SnIrMnHf (F-43m) by DFT (r2SCAN) → bulk modulus 210 GPa